Calculated properties

According to RS-DDH, Zn2PBr in I-42d (-0.5% uniaxial strain along [001]) has a calculated direct gap E_g,dir of 3.034 eV.
According to SevenNet-0+D3(BJ) (machine-learned potential), Au1 F1 Rb2 in R-3m has a bulk modulus K of 22 GPa.
At the HSEsol+SOC level, Au2 Mg1 Sn2 Sr1 in P-3m1 (using the SrMgAu2Ga2 cell parameters) shows a DOS within ~0.2 eV of E_F of 0.288 states/eV per atom.
At the r²SCAN level, Al1 Ca1 Ga1 S4 in Cmcm shows a one-third of the trace of the high-frequency dielectric tensor of 4.601 and a static refractive index n(0) averaged over directions of 2.145.
At the r²SCAN level, Ag2 Al1 Ca1 S4 in I-42m shows an atomic volume of 21 Å3/atom.
According to r²SCAN, As1 Ga2 In1 P2 in I-4m2 (remark: without LO-TO splitting) has a highest phonon wavenumber at q = 0 (without LO–TO splitting) of 356 1/cm.
At the LDA level, Ag1 Cd1 Zr1 in P63/mmc shows a DOS within ~0.2 eV of E_F of 0.451 states/eV per atom.
According to optB88-vdW, Al2 Au2 Y1 in I4/mmm has an atomic volume of 20 Å3/atom.